Calculated properties

At the r²SCAN+rVV10 level, AgAsInO$_{5}$ (P$\bar{1}$) shows a net magnetic moment μ of 0.00 μ_B/atom.
According to r²SCAN+U, AgCuO2 (C2) has a maximum local magnetic moment of 0.60 μB and a magnetic polarization J of 0.00 T.
At the r²SCAN+rVV10 level, Sc3TiMnP5 (R-3m) shows a calculated density of 3.80 g/cm³, a decomposition energy (negative if stable) of 31 meV/atom, a cohesive energy per atom of 5.26 eV per atom and an electronic DOS g(E$_{F}$) of 0.27 per eV per atom.
At the DFT-r2SCAN level, AlNb$_{3}$O$_{6}$ (P6$_{3}$22) shows a calculated band gap of 1.53 eV.
At the DFT-r2SCAN level, GeNb$_{7}$ (Pmna) shows a calculated band gap of 0.00 eV.
At the DFT-r2SCAN level, AgGaO$_{5}$Si (P1) shows a calculated direct band gap of 0.34 eV.
According to DFT-r2SCAN, Ge$_{5}$Mn$_{6}$SiTa$_{3}$Ti$_{3}$ (P$\bar{6}$2m) has a calculated density of 8.69 g/cm³, a decomposition energy (negative if stable) of 13 meV/atom, a cohesive energy per atom of 5.01 eV per atom and an electronic DOS g(E$_{F}$) of 0.39 per eV per atom.
At the DFT-r2SCAN level, AlB$_{2}$IrPt$_{4}$Sc$_{2}$ (P4/mbm) shows an E$_{form}$ of -0.92 eV per atom.
At the DFT-r2SCAN level, AgF$_{24}$Ga$_{4}$K$_{2}$Mg$_{4}$NO (Pm) shows a volume per atom of 14.4 Å³/atom.
At the DFT-HSE06 level, Cs6TeS (Imm2) shows a calculated band gap of 0.00 eV.
According to r²SCAN+rVV10, 3C-CSi (F$\bar{4}$3m) has a net magnetic moment μ of 0.00 μ_B/atom.
According to DFT-r2SCAN, AuBGe$_{2}$O$_{6}$ (P1) has an E$_{form}$ of -1.68 eV per atom.